low-density amorphous structure of InGaZnO4 at 4.75 grams per cubic centimetre, 5 O atoms (those within 4 Å of the defect) at interstitial H (charge -1; as H on metal; nearest metals Ga at 1.5 Å and In at 3.3 Å) / DFT (r2SCAN) (remark: not checked against measurements; a learned potential made the glass; usually not the lowest form at this charge; without the cell's charged background, about 0.2 eV higher per unit of positive charge) / initial-state ⟨E_B(defect) − E_B(no defect)⟩ for the O 1s level of the same atoms: -0.19 eV